[PBEsol on HSE06 geometries] SiO₂/Si(001) interface at a compressive biaxial strain of 1.5%, Si dangling bond (backed by three Si, a model of the Pb1 centre) (charge +1; 1.4 Å into the Si from the interface; nearest its centre are Si at 0.0 Å, Si at 2.3 Å and Si at 2.3 Å) in a stack (remark: atoms' shifts narrowly missed their lab check; one small model of the interface): initial-state O 1s binding-energy shift caused by the defect (mean over 2 atoms 3.3 Å from the defect's centre) = 0.43 eV, initial-state Si 2p binding-energy shift caused by the defect (one atom 3.3 Å from the defect's centre) = 0.48 eV, initial-state O 1s binding-energy shift caused by the defect (one atom 3.5 Å from the defect's centre) = 0.39 eV, initial-state O 1s binding-energy shift caused by the defect (one atom 3.7 Å from the defect's centre) = 0.33 eV, initial-state Si 2p binding-energy shift caused by the defect (mean over 3 atoms 3.8 Å from the defect's centre) = 0.35 eV, initial-state Si 2p binding-energy shift caused by the defect (mean over 2 atoms 3.9 Å from the defect's centre, the lower in value of 2 sorts there) = 0.25 eV
[PBEsol on HSE06 geometries] amorphous HfO₂ on an amorphous SiO₂ substrate, O vacancy (charge +2; 5.5 Å into the amorphous HfO2 from the interface; nearest its centre are O at 2.1 Å, Hf at 2.2 Å and Hf at 2.3 Å) in a stack (remark: atoms' shifts narrowly missed their lab check; one small model of the interface): initial-state O 1s binding-energy shift caused by the defect (one atom 3.7 Å from the defect's centre) = 0.35 eV, initial-state Hf 4f binding-energy shift caused by the defect (one atom 3.8 Å from the defect's centre) = 0.33 eV, initial-state O 1s binding-energy shift caused by the defect (one atom 3.9 Å from the defect's centre) = 0.66 eV